a-InGaZnO₄ (low density, 4.75 g/cc), O atom (bonded to 1 Ga and 2 Zn; 3.02 Å from the defect) at an O vacancy holding one H (charge -1; as H on metal; the missing O was bonded to 2 In and 1 Zn; nearest metals Zn at 1.8 Å, In at 2.3 Å, In at 2.3 Å, Ga at 3.2 Å and Ga at 3.7 Å) by r2SCAN (remark: not checked against measurements; a learned potential made the glass; metals trap two of the electrons, and in HSE06 such forms are almost never as stable as charge +1; without the cell's charged background, about 0.2 eV higher per unit of positive charge; with the core hole its sign may differ) → initial-state O 1s binding energy relative to the average for oxygen in the defect-free film -0.15 eV, initial-state O 1s core-level binding energy shift relative to the same atom in the defect-free structure -0.04 eV